First-principles data

the gas-phase dissociative ionization e⁻ + W(CO)2(NH3) → W(CO)(NH3)⁺ + CO + 2 e⁻ by ωB97M-V//ωB97X-D3(BJ) (remark: not checked against measurements) -> reaction threshold energy from thermochemistry at 0 K 7.71 eV
gas-phase dissociative electron attachment e⁻ + Si(vinyl)F3 → SiF3⁻ + C2H3 by ωB97M-V//ωB97X-D3(BJ) (remark: not checked against measurements) -> reaction threshold energy from thermochemistry at 0 K 2.15 eV
gas-phase dissociative ionization e⁻ + P(OMe) → P + OCH3⁺ (rearranged) + 2 e⁻ by ωB97M-V//ωB97X-D3(BJ) (remark: not checked against measurements) -> reaction threshold energy from thermochemistry at 0 K 10.49 eV
the gas-phase ion-pair formation e⁻ + GeBrI2 → GeI2⁺ + Br⁻ + e⁻ by ωB97M-V//ωB97X-D3(BJ) (remark: not checked against measurements) -> reaction threshold energy from thermochemistry at 0 K 7.32 eV
gas-phase dissociative electron attachment e⁻ + HfCp2(OMe) → HfCp(OMe) + Cp⁻ by ωB97M-V//ωB97X-D3(BJ) (remark: not checked against measurements; spin-contaminated) -> reaction threshold energy from thermochemistry at 0 K 2.54 eV
production of CH2⁻ plus CHF2 by dissociative attachment of a free electron to vapor-phase CHF2CH2, parent molecule: 2,2-difluoroethyl radical by PBE0-D3(BJ)//ωB97X-D3(BJ) (remark: not checked against measurements) -> reaction threshold energy from thermochemistry at 0 K 3.76 eV
gas-phase ion-pair formation e⁻ + MeOCH2CH2OMe → CH2OMe⁺ + CH2OMe⁻ (rearranged) + e⁻, parent molecule: 1,2-dimethoxyethane by ωB97M-V//ωB97X-D3(BJ) (remark: not checked against measurements) -> reaction threshold energy from thermochemistry at 0 K 8.63 eV
the gas-phase dissociative ionization e⁻ + Ir(Me-amd)(cod) → Ir(cod) + Me-amd⁺ (rearranged) + 2 e⁻, Me-amd: N,N'-dimethylacetamidinato, cod: 1,5-cyclooctadiene by PBE0-D3(BJ)//ωB97X-D3(BJ) (remark: not checked against measurements) -> reaction threshold energy from thermochemistry at 0 K 12.92 eV